DFT results

Calculations on a Pb_Ag center in AgCo4Hf in F-43m (1 in 4) with r2SCAN yield a lattice constant a of 6.869 angstrom, an average bond length at the dopant site (16 nearest neighbors) of 2.925 angstrom and a per-atom volume change ΔV/V0 of 1.740 %.